Al4SnSiO10 [Amm2]
functional: DFT (LDA)
remark: doubtful: it includes the strain energy of another functional's geometry
energy of mixing from Al2SiO5 and Al2SnO5 in the Cmcm structure: 14.64 meV/atom